Simulation summary

formula & symmetry & theory & remark & bulk modulus K [GPa] & observed \\
\hline
Sc$_3$Zn$_4$Si$_2$ & #189 & PBEsol & - & 105 & - \\
Ta$_3$NbAu$_2$ & #42 & MACE-MPA-0 (machine-learned potential) & doubtful: it relaxed to a cell whose proportions differ from the given one's by over 8% & 183 & - \\
Zr$_2$PdSi$_2$ & #71 & PBEsol & - & 165 & - \\
ZrAuGa & #216 & PBEsol & - & 131 & - \\
SnS2 & Fd-3m & PBEsol & - & 41 & SnS2 (P-3m1): bulk modulus 27.9 GPa \\
Bi$_{2}$IrSc$_{4}$ & I4/mcm & PBEsol & - & 63 & - \\
Mg$_2$Cd$_4$Y$_3$Ag$_3$ & #44 & PBEsol & - & 70 & - \\
NaB6C & Amm2 & r2SCAN & - & 192 & - \\
CaNb$_2$Pt$_2$ & #69 & PBEsol & - & 128 & - \\
Hf$_4$ZrSe$_{10}$ & #12 & PET-OMAD-S+D3(BJ) (machine-learned potential) & - & 43 & - \\
Cd4ZnSTe4 & Imm2 & PET-MAD-S 1.6 (machine-learned potential) & - & 43 & - \\
Fe$_5$WSi$_4$ & #123 & PBEsol & - & 275 & - \\
Pt9CuZn2 & P4/mmm & PET-OMAD-S (machine-learned potential) & - & 224 & - \\
ScIn$_3$GaN$_5$ & #160 & PET-OMat-S (machine-learned potential) & - & 128 & - \\
PtNi$_4$CuAl$_4$ & #38 & PBEsol & - & 183 & - \\
Mo$_4$Pd$_7$Pt & #5 & EAM (force field) & - & 144 & - \\